According to r2SCAN+rVV10, triclinic C13H6CrO5 [P-1, triclinic] has a m_e* at 10° from the ab-plane normal of 2.5 m₀, an electron effective mass at 15° from the a axis of 9.5 m₀ and a m_e* at 8° from b of 32 m₀.
According to DFT (r2SCAN), monoclinic Eu5O10Se2Br3 [C2/m, monoclinic] has a calculated minimum direct band gap of 0.09 eV.
At the r2SCAN+rVV10 shifted to the HSE06 gap level, TlHg2InBr4 [P1] shows a RI (long-wavelength limit) of 2.31, an electronic part of the relative permittivity (ε_el) of 5.36, a refractive index n (λ = 589 nm) of 2.60, a birefringence in the long-wavelength limit of 0.221, a birefringence Δn at 589 nm of 0.477 and an optical absorption edge at 1 μm⁻¹ (direct transitions only) of 2.35 eV.
According to DFT (r2SCAN), monoclinic VFeLiSe3 [P21/m, monoclinic] has an electric field gradient V_zz at Li of 0.08 ×10²¹ V/m², an EFG asymmetry parameter η at the Li site of 0.37, an absolute value of the nuclear quadrupole coupling constant of lithium of 0.079 MHz, a highest Li NQR frequency of 0.040 MHz, an electric field gradient V_zz at Fe of -1.48 ×10²¹ V/m² and an EFG asymmetry parameter η at the Fe site of 0.39.
According to DFT (r2SCAN), rhombohedral Zn9Pd2Sc [R-3m, rhombohedral] has an average atomic basin volume of scandium from Bader analysis of 12.3 Å^3, an average atomic basin volume of palladium from Bader analysis of 19.1 Å^3 and an average atomic basin volume of zinc from Bader analysis of 13.9 Å^3.
According to DFT (r2SCAN), orthorhombic PdAgTe2 [Pmma, orthorhombic] has a product of resistivity and electron mean free path along the least favourable axis of 21.6 ×10⁻¹⁶ Ω m².
According to DFT (r2SCAN), tetragonal InYCa2O [P4/mmm, tetragonal] has an interband part of Im ε(ω) at a photon energy of 0.5 eV of 22, an interband part of Im ε(ω) at a photon energy of 0.75 eV of 16, an interband part of Im ε(ω) at a photon energy of 1 eV of 14, an interband part of Im ε(ω) at a photon energy of 1.25 eV of 14, an interband part of Im ε(ω) at a photon energy of 1.5 eV of 14 and an interband part of Im ε(ω) at a photon energy of 2 eV of 16.
At the DFT (r2SCAN) level, Tl2OsF6 [P-3m1] shows a heat of formation of -2.0 eV atom⁻¹.
At the DFT (r2SCAN) level, orthorhombic Ru3VNb2 [Pmma, orthorhombic] shows a plasma frequency ω_p of 4.19 eV, a square root of the mean-square Fermi velocity of 3.86 ×10⁵ m/s, a resistivity–mean free path product (ρλ) of 11.4 ×10⁻¹⁶ Ω m², a minimum plasma energy ħω_p of 2.04 eV, a maximum Drude plasma frequency of 4.97 eV and a product of resistivity and electron mean free path along the most favourable axis of 8.16 ×10⁻¹⁶ Ω m².
At the r2SCAN+rVV10 level, monoclinic ScK3Br6 [P21/c, monoclinic] shows a heat of formation of -2.0 eV atom⁻¹.
At the r2SCAN+rVV10 level, tetragonal PuTe2 [P4/nmm, tetragonal] shows a magnitude of the Pu spin magnetic moment with spin-orbit coupling of 4.90 μB and a total spin mag. moment incl. SO coupling of 4.96 μB per formula unit.
At the r2SCAN shifted to the HSE06 gap level, tetragonal InAgSrF6 [P42nm, tetragonal] shows an optical absorption edge at 1 μm⁻¹ (direct transitions only) of 4.85 eV, a calculated onset energy in excess of the band gap E_g of 0.73 eV, an optical absorption edge at 10 μm⁻¹ (direct transitions only) of 7.65 eV, an absorption coefficient at 589 nm from direct transitions of 0.00 per μm and a η_max of an ideal 0.5 μm thick solar cell (direct transitions only) of 0.0 %.